First-principles data

monoclinic W2ZnCdO8 in P2 (+2.4% uniaxial strain along [100]) was studied in GGA-PBEsol, where its longest center-to-vertex distance in the Zn coordination polyhedron equals 2.316 Å and its average Poisson strain equals -0.818 %.
trigonal MoWS3Se in P3m1 (-4.5% uniaxial strain along [0001]) was studied in LDA+SOC, where its calculated direct band gap equals 0.887 eV.